With DFT (PBE), we obtain for LiTi3S6 (P-3m1) (remark: doubtful) a DOS near E$_F$ (about ±0.4 eV) of 0.350 states/eV per atom.
With DFT (r2SCAN), we obtain for V$_\text{Cu}^{0}$ in NiAs-type SnCu (#194) (cell size N$_{atoms}$ = 32) a DOS near E$_F$ (about ±0.4 eV) of 0.298 states/eV per atom.
Calculations on Nb$_\text{i}^{0}$ in trigonal NbSi$_3$C$_4$ (#156) (cell size N$_{atoms}$ = 32) with DFT (PBEsol) yield a DOS near E$_F$ (about ±0.4 eV) of 0.215 states/eV per atom.
Calculations on C15 ZrV2 (Fd-3m) with DFT-LDA yield a DOS near E$_F$ (about ±0.4 eV) of 1.863 states/eV per atom.
With DFT (PBEsol), we obtain for tetragonal FeCoNi (#107) a DOS near E$_F$ (about ±0.4 eV) of 1.105 states/eV per atom, a spin polarization near the Fermi level of -50.74 % and a largest single-site spin moment (m$_{max}$) of 2.496 Bohr magnetons.
With SCAN, we obtain for Sb$_\text{Ge}$ in monoclinic ordered Hf$_{0.5}$Ti$_{0.5}$Ge$_{0.5}$Si$_{1.5}$ (#5) (x_Sb = 16.7%) a DOS near E$_F$ (about ±0.4 eV) of 0.309 states/eV per atom.
With r2SCAN+SOC, we obtain for Ga$_\text{Sn}$ in trigonal Cd$_2$SnSe$_3$ (#164) (sublattice concentration 1/4) a DOS near E$_F$ (about ±0.4 eV) of 0.144 states/eV per atom.
Calculations on V$_\text{Sn}^{0}$ (next to 3 Se and 3 Te) in trigonal ordered SnSSe$_{0.5}$Te$_{0.5}$ (#156) ((0001) biaxial strain ε = -0.75% (indexed on the ordered crystal's axes), 24 atoms per cell) with optB88-vdW yield a DOS near E$_F$ (about ±0.4 eV) of 0.262 states/eV per atom.
With DFT (r2SCAN), we obtain for Fe_Ti in Sr2TiMoO6 (I4/m) (substitution level 1/4) a DOS near E$_F$ (about ±0.4 eV) of 0.262 states/eV per atom, a spin polarization near the Fermi level of 50.88 % and a largest single-site spin moment (m$_{max}$) of 3.625 Bohr magnetons.
Calculations on Co$_\text{i}^{0}$ in fluorite-type CoSi$_2$ (cell size N$_{atoms}$ = 24) with WC yield a DOS near E$_F$ (about ±0.4 eV) of 0.353 states/eV per atom.
Calculations on P$_\text{In}^{0}$ (next to 3 P and 1 Sb) in rhombohedral ordered InP$_{0.5}$Sb$_{0.5}$ (#160) (cell size N$_{atoms}$ = 28) with WC yield a DOS near E$_F$ (about ±0.4 eV) of 0.109 states/eV per atom.
Calculations on a neutral Mn-on-Ni antisite in Ni4Mn3Al (Im-3m) (32-atom cell) with DFT (r2SCAN) yield a DOS near E$_F$ (about ±0.4 eV) of 0.574 states/eV per atom, a spin polarization near the Fermi level of -37.59 %, a net spin magnetic moment per cell of 58.56 Bohr magnetons and a largest single-site spin moment (m$_{max}$) of 3.668 Bohr magnetons.
Calculations on Ni$_\text{Co}$ (site 2 of 2) in hexagonal TaWCo$_6$ (#187) (x_Ni = 16.7%) with DFT (PBEsol) yield a DOS near E$_F$ (about ±0.4 eV) of 0.876 states/eV per atom, a spin polarization near the Fermi level of -12.97 %, a net spin magnetic moment per cell of 1.338 Bohr magnetons and a largest single-site spin moment (m$_{max}$) of 0.344 Bohr magnetons.
Calculations on Ge5Si2C5 (Pm) with GFN1-xTB (tight binding) yield a DOS near E$_F$ (about ±0.4 eV) of 0.020 states/eV per atom.
With DFT (PBE), we obtain for trigonal Ti$_2$CrN$_3$ (#164) a DOS near E$_F$ (about ±0.4 eV) of 0.460 states/eV per atom, a spin polarization near the Fermi level of 5.59 % and a largest single-site spin moment (m$_{max}$) of 2.279 Bohr magnetons.
Calculations on As substituting for N (next to 4 Hf and 2 Ti) in HfTiN2 (P4/mmm) (25% As) with DFT (r2SCAN) yield a DOS near E$_F$ (about ±0.4 eV) of 0.527 states/eV per atom.
With DFT (r2SCAN), we obtain for Ta$_\text{Hf}$ (site 1 of 2) in monoclinic Hf$_3$W$_3$C$_5$ (#8) (x_Ta = 11.1%) a DOS near E$_F$ (about ±0.4 eV) of 0.346 states/eV per atom.
With revTPSS, we obtain for C15 ZrMo$_2$ a DOS near E$_F$ (about ±0.4 eV) of 0.625 states/eV per atom.
With DFT (r2SCAN), we obtain for Sn$_\text{Pt}$ in 1T-PtSe$_2$ (+2.4% biaxial strain in the (0001) plane, 1/9 doping) a DOS near E$_F$ (about ±0.4 eV) of 0.250 states/eV per atom.
Calculations on tetragonal Nb$_2$TaCN$_2$ (#107) with DFT (PBEsol) yield a DOS near E$_F$ (about ±0.4 eV) of 0.419 states/eV per atom.
With DFT (PBEsol), we obtain for orthorhombic Na$_2$Li (#63) a DOS near E$_F$ (about ±0.4 eV) of 0.475 states/eV per atom, a direction-averaged ω$_p$ of 5.778 eV, a ρ × λ (directional average) of 13.38 10⁻¹⁶ Ω m² and a ΔE$_{mix}$ vs. P63/mmc Na and P63/mmc Li of 39.88 meV per atom.
Calculations on Cl substituting for Te in a sheet of CuTe (25% Cl) with DFT (PBE) yield a DOS near E$_F$ (about ±0.4 eV) of 0.557 states/eV per atom.
With GFN1-xTB (tight binding), we obtain for Si substituting for Ge (site 5 of 7) in Ge7C (P3m1) (1 in 28) (remark: doubtful: the cells may differ in a second way, such as a distortion that only some of them made, so their differences needn't come from the stated change) a DOS near E$_F$ (about ±0.4 eV) of 0.228 states/eV per atom.
Calculations on Se$_\text{S}^{0}$ in hexagonal ZrSSe (#187) (cell size N$_{atoms}$ = 24) with GFN1-xTB (tight binding) (remark: doubtful: it relaxed to a cell whose proportions differ from the given one's by over 8%) yield a DOS near E$_F$ (about ±0.4 eV) of 0.618 states/eV per atom.